{"formula": "cesium gold fluoride Cs3Au2F", "sg": "Cmcm, orthorhombic", "xc": "HSE06", "theoretical minimum direct band gap [eV]": 2.56, "theoretical band gap with SOC [eV]": 2.53, "theoretical minimum vertical band gap in the presence of SOC [eV]": 2.53}
{"formula": "C34H28CaN2O8P2", "sg": "C2, monoclinic", "xc": "HSE06", "theoretical minimum direct band gap [eV]": 3.81, "theoretical band gap with SOC [eV]": 3.66}
{"formula": "C20H10F10", "sg": "P-1, triclinic", "xc": "HSE06", "theoretical minimum direct band gap [eV]": 2.37, "theoretical band gap with SOC [eV]": 2.37}
{"formula": "Ca2VO4Br", "sg": "Pbcm, orthorhombic", "xc": "HSE06", "theoretical minimum direct band gap [eV]": 4.17, "theoretical band gap with SOC [eV]": 4.12}
{"formula": "Eu(BH4)2", "sg": "Fdd2, orthorhombic", "xc": "r2SCAN", "theoretical minimum direct band gap [eV]": 0.90}
{"formula": "lanthanum magnesium iron oxide La2MgFeO6", "sg": "C2/m, monoclinic", "xc": "r2SCAN+U", "theoretical minimum direct band gap [eV]": 1.13}
{"formula": "C18H42N4O4", "sg": "P-1", "xc": "HSE06", "theoretical minimum direct band gap [eV]": 7.16, "theoretical band gap with SOC [eV]": 7.14}
{"formula": "CrN6H18I7", "sg": "C2/m", "xc": "HSE06", "theoretical minimum direct band gap [eV]": 2.36, "theoretical band gap with SOC [eV]": 2.18}
{"formula": "radium europium bismuth oxide Ra2EuBiO6", "sg": "C2/m, monoclinic", "xc": "r2SCAN", "theoretical minimum direct band gap [eV]": 0.38, "theoretical band gap with SOC [eV]": 0.37}
{"formula": "strontium uranium chloride SrUCl6", "sg": "R-3, rhombohedral", "xc": "HSE06", "theoretical minimum direct band gap [eV]": 3.34}
{"formula": "sodium cobalt hafnium sulfide NaCoHfS3", "sg": "P21/m, monoclinic", "xc": "HSE06", "theoretical minimum direct band gap [eV]": 1.13, "theoretical band gap with SOC [eV]": 1.01}
{"formula": "ZnAlSbTe", "sg": "R3m", "xc": "GW (G0W0@r2SCAN)", "theoretical minimum direct band gap [eV]": 2.28, "spectral weight of the quasiparticle peak at the VBM": 0.78, "quasiparticle renormalization factor Z at the CBM": 0.80, "theoretical band gap with SOC [eV]": 2.06, "theoretical minimum vertical band gap in the presence of SOC [eV]": 2.06}
{"formula": "C10H24CoN2O16S2", "sg": "P-1, triclinic", "xc": "r2SCAN+U+rVV10", "theoretical minimum direct band gap [eV]": 3.48}
{"formula": "calcium indium tin chloride CaIn2SnCl6", "sg": "R3, rhombohedral", "xc": "r2SCAN+rVV10", "theoretical minimum direct band gap [eV]": 3.15, "theoretical band gap with SOC [eV]": 3.12}
{"formula": "BePH", "sg": "C2/m", "xc": "HSE06", "theoretical minimum direct band gap [eV]": 2.34, "theoretical band gap with SOC [eV]": 2.27}
{"formula": "AuSO4", "sg": "C2/c, monoclinic", "xc": "r2SCAN", "theoretical minimum direct band gap [eV]": 1.12, "theoretical band gap with SOC [eV]": 1.03}
{"formula": "sodium silver cadmium bromide Na2Ag2CdBr6", "sg": "C2/m, monoclinic", "xc": "HSE06", "theoretical minimum direct band gap [eV]": 3.43, "theoretical band gap with SOC [eV]": 3.17}
{"formula": "magnesium nickel oxide MgNi2O4", "sg": "Cm, monoclinic", "xc": "HSE06", "theoretical minimum direct band gap [eV]": 1.61}
{"formula": "ordered Ga0.75Al0.25Se", "sg": "P63mc, hexagonal", "xc": "HSE06", "theoretical minimum direct band gap [eV]": 2.09, "theoretical band gap with SOC [eV]": 1.81}
{"formula": "Pb4GaSb3O13", "sg": "R3m, rhombohedral", "xc": "HSE06", "theoretical minimum direct band gap [eV]": 2.83, "theoretical band gap with SOC [eV]": 2.10, "theoretical minimum vertical band gap in the presence of SOC [eV]": 2.72}
{"formula": "K2Mn(SO4)F3", "sg": "Pbcn", "xc": "r2SCAN+U", "theoretical minimum direct band gap [eV]": 2.01}
{"formula": "europium ytterbium niobium oxide Eu2YbNbO6", "sg": "P21/c, monoclinic", "xc": "r2SCAN", "theoretical minimum direct band gap [eV]": 0.09, "theoretical band gap with SOC [eV]": 0.00}
{"formula": "Cs2AuHCl6", "sg": "I4/mmm, tetragonal", "xc": "HSE06", "theoretical minimum direct band gap [eV]": 2.79, "theoretical band gap with SOC [eV]": 2.78, "theoretical minimum vertical band gap in the presence of SOC [eV]": 2.80}
{"formula": "C17H15N7O", "sg": "P-1", "xc": "r2SCAN+rVV10", "theoretical minimum direct band gap [eV]": 2.89}
{"formula": "BiSbCl6", "sg": "P1, triclinic", "xc": "HSE06", "theoretical minimum direct band gap [eV]": 3.59, "theoretical band gap with SOC [eV]": 2.68, "theoretical minimum vertical band gap in the presence of SOC [eV]": 2.79}
{"formula": "francium potassium dysprosium chloride Fr2KDyCl6", "sg": "Fm-3m, cubic", "xc": "HSE06", "remark": "4f levels left out", "theoretical minimum direct band gap [eV]": 6.39, "theoretical band gap with SOC [eV]": 6.36, "theoretical minimum vertical band gap in the presence of SOC [eV]": 6.36}
{"formula": "CuC5NH5Cl3", "sg": "P-1, triclinic", "xc": "HSE06", "theoretical minimum direct band gap [eV]": 2.71}
{"formula": "rubidium sodium neptunium bromide RbNaNpBr6", "sg": "P-31c, trigonal", "xc": "HSE06", "theoretical minimum direct band gap [eV]": 3.14}
{"formula": "C5H11MnNO6", "sg": "Cc, monoclinic", "xc": "HSE06", "theoretical minimum direct band gap [eV]": 4.96}
{"formula": "Tl2MgGeCl6", "sg": "R-3, rhombohedral", "xc": "HSE06", "theoretical minimum direct band gap [eV]": 4.37, "theoretical band gap with SOC [eV]": 4.14, "theoretical minimum vertical band gap in the presence of SOC [eV]": 4.34}
{"formula": "In3O2F5", "sg": "Pnma, orthorhombic", "xc": "HSE06", "theoretical minimum direct band gap [eV]": 3.11, "theoretical band gap with SOC [eV]": 3.10}
{"formula": "intermetallic Ba2Ca2Bi3", "sg": "C2/m, monoclinic", "xc": "HSE06", "theoretical minimum direct band gap [eV]": 0.97, "theoretical band gap with SOC [eV]": 0.59, "theoretical minimum vertical band gap in the presence of SOC [eV]": 0.64}